Calculated properties

Compound, Symmetry, Case, Theory, Result
Bi2Pt2O7, Fd-3m, "Bi vacancy, in equilibrium with the phases into which the crystal would decompose", r2SCAN with HSE06 band edges, formation energy in the 0 charge state with the Fermi level at the valence band maximum 3.64 eV; formation energy in the -1 charge state with the Fermi level at the valence band maximum 3.66 eV; formation energy in the -2 charge state with the Fermi level at the valence band maximum 3.79 eV; formation energy in the -3 charge state with the Fermi level at the valence band maximum 3.98 eV
Nb2Ru3Ge2 (10-11), "R3m, #160", "outermost layer a half-occupied layer of Ge, subsurface Ru, Nb, Ru, Ge and Ru and, on the other side, outermost layer a half-occupied layer of Ge, subsurface Nb", r²SCAN, mean specific surface energy 2.40 J m-2; azimuthally averaged mean surface stress (tensile > 0) 2.6 N/m
2H-MoTe2 (0001), -, "outermost layer Te, subsurface Mo", r2SCAN+rVV10, cleavage energy 23.9 meV/Å²; isotropic surface stress f (tensile positive) 0.0 N/m
NiIn(BO3)2, P-1, "(011) surface, ending in O over O and NiInB2O2, from the bulk band edges", HSE06, electron affinity 6.47 eV